DFT results

Within r2SCAN, an O atom (bonded to 2 In and 2 Ga; 2.75 Å from the defect) at an O vacancy holding two H (charge +2; as one H on metal and a hydroxyl; the missing O was bonded to 3 In and 1 Zn; nearest metals In at 2.0 Å, In at 2.3 Å, In at 2.4 Å, Zn at 2.4 Å and Zn at 3.0 Å) in non-crystalline InGaZnO<sub>4</sub> (remark: not checked against measurements; a learned potential made the glass; without the cell's charged background, about 0.2 eV higher per unit of positive charge; with the core hole its sign may differ) is found to have an O 1s binding energy shift without final-state effects, relative to the O average in the defect-free film of 0.45 eV and a change in the atom's initial-state O 1s binding energy on introducing the defect of 0.47 eV.